Calculated properties

1. Nb4W2TaMo3 (Amm2, orthorhombic): DFT (r2SCAN) ρ 11.95 g/cm³, mean nearest-neighbor separation 2.745 angstrom, cell parameter a 3.215 angstrom, lattice parameter b 4.549 angstrom, lattice parameter c 22.96 angstrom, mean separation ⟨d⟩ between molybdenum and its 8 closest neighbors 2.763 angstrom